Simulation summary

| formula | space group | method | remark | ΔH_mix relative to MgZn₂As₂ (P-3m1) and MgZn₂Sb₂ (P-3m1) [meV/atom] |
|---|---|---|---|---|
| MgZn2SbAs | C2/m | DFT-HSE06 | doubtful: it includes the strain energy of another functional's geometry | 25.73 |